formula & space group & case & experimental value & functional & result \\
\hline
LiF (lithium fluoride) & Fm-3m & -1.6% (110) biaxial strain & unstrained LiF (NaCl type, Fm-3m): density = 2.64 g/cm³ & PBEsol & density 2.751 g/cm³; mean distance to the nearest neighbour 1.969 Å; shortest distance from Li to its first shell of neighbours 1.969 Å; longest distance from Li to its first shell of neighbours 1.994 Å; strain normal to the (110) plane 0.826 % \\
Cr2Sn3Ge (chromium tin germanide) & Amm2 & - & - & r²SCAN & density 8.466 g/cm³; mean distance to the nearest neighbour 2.711 Å; lattice constant a 4.822 Å; lattice constant b 4.818 Å; lattice constant c 8.997 Å; mean distance from Sn to its 14 nearest neighbours 3.040 Å \\
InPO4 & I41/amd & - & InPO4 (orthorhombic, Cmcm): density = 4.828 g/cm³ & r²SCAN & density 5.275 g/cm³; mean distance to the nearest neighbour 1.654 Å; lattice constant a 6.690 Å; lattice constant c 5.902 Å; mean distance from the In site to its 8 nearest neighbours 2.256 Å \\
Al4GaInN2As4 & Cm & - & - & r²SCAN & density 4.423 g/cm³; mean distance to the nearest neighbour 2.182 Å; lattice constant a 19.66 Å; lattice constant b 3.805 Å; lattice constant c 6.602 Å; β of the conventional cell 109.5 ° \\
Zr-Nb-Mo compound ZrNb2Mo3 & P4/mmm & - & - & r²SCAN & density 9.046 g/cm³; mean distance to the nearest neighbour 2.795 Å; lattice constant a 3.241 Å; lattice constant c 9.870 Å; mean distance from the Zr site to its 8 nearest neighbours 2.892 Å \\
YBaS2F & P4/mmm & - & - & r²SCAN & density 4.141 g/cm³; mean distance to the nearest neighbour 2.626 Å; lattice constant a 5.344 Å; lattice constant c 4.343 Å; mean distance from the S site to its 2 nearest neighbours 2.672 Å \\
TiMo2Si6 (titanium molybdenum silicide) & C222 & - & - & r²SCAN & density 5.578 g/cm³; mean distance to the nearest neighbour 2.514 Å; lattice constant a 4.677 Å; lattice constant b 8.049 Å; lattice constant c 6.458 Å; mean distance from the Mo site to its 10 nearest neighbours 2.637 Å \\
AgScSeTe & R-3m & - & - & r²SCAN & density 6.003 g/cm³; mean distance to the nearest neighbour 2.763 Å; lattice constant a 4.432 Å; lattice constant c 35.06 Å; mean distance from the Sc site to its 7 nearest neighbours 2.920 Å \\
V-Mn-Ru compound VMnRu2 & P4/mmm & - & - & r²SCAN & density 9.555 g/cm³; mean distance to the nearest neighbour 2.591 Å; lattice constant a 4.196 Å; lattice constant c 3.040 Å; mean distance from the V site to its 14 nearest neighbours 2.763 Å \\
SrIn2Se4 (strontium indium selenide) & I422 & - & - & r²SCAN & density 5.063 g/cm³; mean distance to the nearest neighbour 2.713 Å; lattice constant a 7.866 Å; lattice constant c 6.712 Å; mean distance from the Sr site to its 8 nearest neighbours 3.341 Å \\
Al2GaNAs2 & Cm & - & - & r²SCAN & density 4.242 g/cm³; mean distance to the nearest neighbour 2.181 Å; mean distance from Ga to its 3 nearest neighbours 2.237 Å \\
AlGa2Sb2As & Imm2 & - & - & PBEsol & density 5.053 g/cm³; mean distance to the nearest neighbour 2.523 Å; lattice constant a 4.226 Å; lattice constant b 12.66 Å; lattice constant c 5.955 Å; mean distance from the Sb site to its 4 nearest neighbours 2.638 Å \\
NaCdP (sodium cadmium phosphide) & P6_3/mmc & - & - & HSE06 & density 4.030 g/cm³; mean distance to the nearest neighbour 2.769 Å; lattice constant a 4.366 Å; lattice constant c 8.306 Å; mean distance from the Na site to its 12 nearest neighbours 3.266 Å \\
BaS3 & P-421m & - & density = 3.94 g/cm³, a = 6.871, c = 4.168 Å (single crystal, X-ray diffraction) & PBEsol & density 4.100 g/cm³; mean distance to the nearest neighbour 2.357 Å; lattice constant a 6.793 Å; lattice constant c 4.099 Å; mean distance from the S site to its first shell of neighbours 2.663 Å \\
Sc3Ru2In3 & P-62m & - & - & r²SCAN & density 7.182 g/cm³; mean distance to the nearest neighbour 2.817 Å; lattice constant a 7.454 Å; lattice constant c 3.274 Å; mean distance from the Sc site to its 12 nearest neighbours 3.030 Å \\
InB4NAs4 & R3m & - & - & r²SCAN & density 5.521 g/cm³; mean distance to the nearest neighbour 1.974 Å; lattice constant a 3.414 Å; lattice constant c 42.16 Å; mean distance from the B site to its first shell of neighbours 2.041 Å \\
ZrVRu2 & P4/mmm & - & - & r²SCAN & density 9.253 g/cm³; mean distance to the nearest neighbour 2.717 Å; mean distance from V to its 8 nearest neighbours 2.717 Å; mean distance from Zr to its 8 nearest neighbours 2.717 Å \\
ZnSrBaSeO6 & F-43m & - & - & HSE06 & density 6.389 g/cm³; mean distance to the nearest neighbour 2.031 Å; lattice constant a 7.850 Å; mean distance from Ba to its 12 nearest neighbours 2.780 Å; mean distance from Sr to its 12 nearest neighbours 2.780 Å \\
Ba2SrF6 (barium strontium fluoride) & Immm & - & - & r²SCAN & density 4.735 g/cm³; mean distance to the nearest neighbour 2.564 Å; lattice constant a 4.285 Å; lattice constant b 6.078 Å; lattice constant c 12.83 Å; mean distance from the Sr site to its 8 nearest neighbours 2.548 Å \\
CaCd2Zn2Se5 (calcium cadmium zinc selenide) & R3m & - & - & HSE06 & density 4.733 g/cm³; mean distance to the nearest neighbour 2.562 Å; lattice constant a 4.249 Å; lattice constant c 53.22 Å; mean distance from the Se site to its first shell of neighbours 2.613 Å \\
Mg4Ba2P2SbAs & I4mm & - & - & r²SCAN & density 3.442 g/cm³; mean distance to the nearest neighbour 2.716 Å; lattice constant a 6.486 Å; lattice constant c 14.46 Å; mean distance from the Mg site to its 2 nearest neighbours 2.530 Å \\
NbTaSrBaO7 & P1 & - & - & r²SCAN & density 4.860 g/cm³; mean distance to the nearest neighbour 1.969 Å; lattice constant a 5.595 Å; lattice constant b 6.373 Å; lattice constant c 6.402 Å; mean distance from Sr to its 6 nearest neighbours 2.520 Å \\
In4BP2As3 & R3m & - & - & r²SCAN & density 5.120 g/cm³; mean distance to the nearest neighbour 2.433 Å; lattice constant a 4.098 Å; lattice constant c 50.63 Å; mean distance from the B site to its 4 nearest neighbours 2.347 Å \\
Zr-Nb compound Zr5Nb & C2/m & - & - & r²SCAN & density 6.831 g/cm³; mean distance to the nearest neighbour 2.947 Å; lattice constant a 11.09 Å; lattice constant b 3.535 Å; lattice constant c 7.215 Å; β of the conventional cell 109.4 ° \\
Na3LiBe2S4 (sodium lithium beryllium sulfide) & Cm & - & - & r²SCAN & density 2.105 g/cm³; mean distance to the nearest neighbour 2.363 Å; lattice constant a 12.39 Å; lattice constant b 5.450 Å; lattice constant c 5.900 Å; β of the conventional cell 118.4 ° \\
Cu5AgSi (copper silver silicide) & P4/mmm & - & - & r²SCAN & density 8.082 g/cm³; mean distance to the nearest neighbour 2.426 Å; lattice constant a 3.916 Å; lattice constant c 6.080 Å; mean distance from the Cu site to its first shell of neighbours 2.542 Å \\
Sr-Zn compound SrZn5 & P6/mmm & - & a = 5.549, c = 4.283 Å (D2d) & PBEsol & density 6.059 g/cm³; mean distance to the nearest neighbour 2.664 Å; lattice constant a 4.256 Å; lattice constant c 7.243 Å; mean distance from the Zn site to its first shell of neighbours 2.918 Å \\
Ta-Ru-Al-Zn compound Ta2Ru6Al3Zn & I4mm & - & - & r²SCAN & density 10.88 g/cm³; mean distance to the nearest neighbour 2.621 Å; lattice constant a 4.356 Å; lattice constant c 17.94 Å; mean distance from Al to its 14 nearest neighbours 2.805 Å; mean distance from Zn to its 14 nearest neighbours 2.803 Å \\
Hf-Ti-Al compound Hf2TiAl & Fm-3m & - & - & PBEsol & density 9.568 g/cm³; mean distance to the nearest neighbour 2.898 Å; lattice constant a 6.693 Å; mean distance from the Hf site to its 8 nearest neighbours 2.898 Å \\
SiO2 & I-42d & - & a = 5.07, c = 7.17 Å (β-cristobalite); SiO2 (amorphous, fused quartz fiber): density = 2.2 g/cm³ & r²SCAN & density 2.232 g/cm³; mean distance to the nearest neighbour 1.613 Å; lattice constant a 4.945 Å; lattice constant c 7.313 Å; mean distance from O to its 2 nearest neighbours 1.613 Å \\
BaLaCl5 & C2/c & - & - & HSE06 & density 3.850 g/cm³; mean distance to the nearest neighbour 2.936 Å; lattice constant a 5.578 Å; lattice constant b 19.86 Å; lattice constant c 7.075 Å; β of the conventional cell 93.67 ° \\
Zr3Si5 (zirconium silicide) & P-62m & - & - & r²SCAN & density 5.148 g/cm³; mean distance to the nearest neighbour 2.544 Å; lattice constant a 6.380 Å; lattice constant c 3.790 Å; mean distance from the Zr site to its 10 nearest neighbours 2.855 Å \\